Simulation summary

| formula | symmetry | system | functional | result |
|---|---|---|---|---|
| SnPt2S6 | P-3m1 | +2% biaxial strain in the (0001) plane | HSE06 | calculated band gap 0.74 eV |
| SnSSe | P2/m | +2% uniaxial strain along [001] | PBE+D3(BJ) | cell length a 5.872 angstrom; lattice parameter b 3.744 angstrom; lattice parameter c 6.620 angstrom; density 5.243 g/cm3; ⟨dNN⟩ 2.645 angstrom; distance from sulfur to the closest atom in its first coordination shell 2.608 angstrom |